{"formula": "La2Rh4BiAs3", "sg": "P-4m2", "xc": "r2SCAN meta-GGA", "absolute value of eQV_zz/h at the bismuth nucleus [MHz]": 550, "highest nuclear quadrupole resonance frequency of bismuth [MHz]": 91.7}
{"formula": "Ti4PdIn", "sg": "P4/mmm", "xc": "r2SCAN meta-GGA", "absolute value of eQV_zz/h at the indium nucleus [MHz]": 74.6, "highest nuclear quadrupole resonance frequency of indium [MHz]": 12.4}
{"formula": "LaMg2PtGa", "sg": "I4mm", "xc": "r2SCAN meta-GGA", "absolute value of eQV_zz/h at the magnesium nucleus [MHz]": 4.25, "highest nuclear quadrupole resonance frequency of magnesium [MHz]": 1.20, "V_zz(Ga) [×10²¹ V/m²]": -3.91, "electric field gradient asymmetry η at the gallium nucleus": 0.00, "absolute value of eQV_zz/h at the gallium nucleus [MHz]": 16.2, "highest nuclear quadrupole resonance frequency of gallium [MHz]": 8.09}
{"formula": "Tl2CuNbS4", "sg": "Fddd", "xc": "r2SCAN+rVV10", "absolute value of eQV_zz/h at the sulfur nucleus [MHz]": 7.69, "highest nuclear quadrupole resonance frequency of sulfur [MHz]": 3.88}
{"formula": "La2Pd6GaSi", "sg": "Pmmn", "xc": "r2SCAN meta-GGA", "absolute value of eQV_zz/h at the gallium nucleus [MHz]": 33.8, "highest nuclear quadrupole resonance frequency of gallium [MHz]": 17.0, "V_zz(Si) [×10²¹ V/m²]": -2.24, "electric field gradient asymmetry η at the silicon nucleus": 0.27}
{"formula": "MgMn2B6", "sg": "Immm", "xc": "r2SCAN meta-GGA", "absolute value of eQV_zz/h at the manganese nucleus [MHz]": 18.3, "highest nuclear quadrupole resonance frequency of manganese [MHz]": 5.19}
{"formula": "Zr2MnOs3", "sg": "R-3m", "xc": "r2SCAN meta-GGA", "absolute value of eQV_zz/h at the manganese nucleus [MHz]": 37.8, "highest nuclear quadrupole resonance frequency of manganese [MHz]": 11.3}
{"formula": "BaGaAsF", "sg": "P4/nmm", "xc": "r2SCAN meta-GGA", "absolute value of eQV_zz/h at the gallium nucleus [MHz]": 6.47, "highest nuclear quadrupole resonance frequency of gallium [MHz]": 3.23, "V_zz(As) [×10²¹ V/m²]": -10.6, "electric field gradient asymmetry η at the arsenic nucleus": 0.00, "absolute value of eQV_zz/h at the arsenic nucleus [MHz]": 80.0, "highest nuclear quadrupole resonance frequency of arsenic [MHz]": 40.0}
{"formula": "ZrTaN", "sg": "P4/nmm", "xc": "r2SCAN meta-GGA", "absolute value of eQV_zz/h at the tantalum nucleus [MHz]": 708, "highest nuclear quadrupole resonance frequency of tantalum [MHz]": 152, "V_zz(N) [×10²¹ V/m²]": -2.23, "electric field gradient asymmetry η at the nitrogen nucleus": 0.00, "absolute value of eQV_zz/h at the nitrogen nucleus [MHz]": 1.10, "highest nuclear quadrupole resonance frequency of nitrogen [MHz]": 0.827}
{"formula": "HfTi6Mn2", "sg": "C2/m", "xc": "r2SCAN meta-GGA", "absolute value of eQV_zz/h at the manganese nucleus [MHz]": 17.0, "highest nuclear quadrupole resonance frequency of manganese [MHz]": 5.03}
{"formula": "HfGa2Al8", "sg": "Immm", "xc": "r2SCAN meta-GGA", "absolute value of eQV_zz/h at the gallium nucleus [MHz]": 32.3, "highest nuclear quadrupole resonance frequency of gallium [MHz]": 16.3}
{"formula": "La2Ir4Sn3Ge", "sg": "P-4m2", "xc": "r2SCAN meta-GGA", "absolute value of eQV_zz/h at the germanium nucleus [MHz]": 20.0, "highest nuclear quadrupole resonance frequency of germanium [MHz]": 3.34}
{"formula": "ScMn6Sn6", "sg": "P6/mmm", "xc": "r2SCAN meta-GGA", "absolute value of eQV_zz/h at the manganese nucleus [MHz]": 34.7, "highest nuclear quadrupole resonance frequency of manganese [MHz]": 9.83}
{"formula": "Li3Eu2NbN4", "sg": "C2/c", "xc": "r2SCAN meta-GGA", "absolute value of eQV_zz/h at the niobium nucleus [MHz]": 40.8, "highest nuclear quadrupole resonance frequency of niobium [MHz]": 6.78}
{"formula": "BiCuOTe (bismuth copper oxytelluride)", "sg": "P4/nmm", "xc": "r2SCAN meta-GGA", "absolute value of eQV_zz/h at the copper nucleus [MHz]": 4.56, "highest nuclear quadrupole resonance frequency of copper [MHz]": 2.28, "V_zz(O) [×10²¹ V/m²]": -1.34, "electric field gradient asymmetry η at the oxygen nucleus": 0.00, "absolute value of eQV_zz/h at the oxygen nucleus [MHz]": 0.828, "highest nuclear quadrupole resonance frequency of oxygen [MHz]": 0.249}
{"formula": "VNi9Sb2", "sg": "P4/mmm", "xc": "r2SCAN meta-GGA", "absolute value of eQV_zz/h at the antimony nucleus [MHz]": 36.9, "highest nuclear quadrupole resonance frequency of antimony [MHz]": 11.1}
{"formula": "CoRuRh2", "sg": "P4/mmm", "xc": "r2SCAN meta-GGA", "absolute value of eQV_zz/h at the ruthenium nucleus [MHz]": 21.3, "highest nuclear quadrupole resonance frequency of ruthenium [MHz]": 6.40, "V_zz(Rh) [×10²¹ V/m²]": 1.70, "electric field gradient asymmetry η at the rhodium nucleus": 0.00}
{"formula": "K2CaGeCl6", "sg": "R3", "xc": "r2SCAN+rVV10", "absolute value of eQV_zz/h at the germanium nucleus [MHz]": 1.97, "highest nuclear quadrupole resonance frequency of germanium [MHz]": 0.328}
{"formula": "IrZnGe2", "sg": "Cmcm", "xc": "r2SCAN meta-GGA", "absolute value of eQV_zz/h at the germanium nucleus [MHz]": 25.8, "highest nuclear quadrupole resonance frequency of germanium [MHz]": 4.21}
{"formula": "BaPdSi2", "sg": "Cmcm", "xc": "r2SCAN meta-GGA", "absolute value of eQV_zz/h at the palladium nucleus [MHz]": 61.8, "highest nuclear quadrupole resonance frequency of palladium [MHz]": 17.1}
{"formula": "Ba4CaLa3Te8", "sg": "R-3m", "xc": "r2SCAN+rVV10", "absolute value of eQV_zz/h at the lanthanum nucleus [MHz]": 5.35, "highest nuclear quadrupole resonance frequency of lanthanum [MHz]": 1.13}
{"formula": "RaSn(BO3)2", "sg": "R-3", "xc": "r2SCAN meta-GGA", "absolute value of eQV_zz/h at the boron nucleus [MHz]": 2.69, "highest nuclear quadrupole resonance frequency of boron [MHz]": 1.35, "V_zz(O) [×10²¹ V/m²]": 8.09, "electric field gradient asymmetry η at the oxygen nucleus": 0.98, "absolute value of eQV_zz/h at the oxygen nucleus [MHz]": 5.01, "highest nuclear quadrupole resonance frequency of oxygen [MHz]": 1.33}
{"formula": "NaCuZrSe3", "sg": "Pnma", "xc": "r2SCAN meta-GGA", "absolute value of eQV_zz/h at the copper nucleus [MHz]": 10.8, "highest nuclear quadrupole resonance frequency of copper [MHz]": 5.42, "V_zz(Zr) [×10²¹ V/m²]": -2.70, "electric field gradient asymmetry η at the zirconium nucleus": 0.49, "absolute value of eQV_zz/h at the zirconium nucleus [MHz]": 11.5, "highest nuclear quadrupole resonance frequency of zirconium [MHz]": 3.31}
{"formula": "NiPt3Cu2", "sg": "P4/mmm", "xc": "r2SCAN meta-GGA", "absolute value of eQV_zz/h at the copper nucleus [MHz]": 2.80, "highest nuclear quadrupole resonance frequency of copper [MHz]": 1.40}